Within r2SCAN-D4//ωB97X-D3(BJ), gaseous C2HF5 (name: pentafluoroethane) (remark: not checked against measurements; the ion is at best metastable) is found to have an adiabatic electron affinity (AEA) with a strongly stretched anion geometry of -0.59 eV and a VDE (pronounced bond lengthening in the anion) of 2.45 eV.
gaseous ZrH2(SH) (name: dihydrido(sulfanyl)zirconium) was studied in ωB97M-V//ωB97X-D3(BJ) (remark: not checked against measurements), where its adiabatic electron affinity EA_ad (anion undergoes rearrangement) equals 3.13 eV.
gaseous N2F4 (name: tetrafluorohydrazine) was studied in PBE0-D3(BJ)//ωB97X-D3(BJ) (remark: not checked against measurements), where its adiabatic electron affinity for forming the anion as weakly bound fragments equals 2.24 eV and its VDE of the anion (dissociated into weakly bound fragments) equals 5.04 eV.
gaseous In(acac) (name: (acetylacetonato)indium) was studied in PBE0-D3(BJ)//ωB97X-D3(BJ) (remark: not checked against measurements; the ion is at best metastable), where its EA_adiab equals 0.09 eV and its VDE of the anion equals 0.45 eV.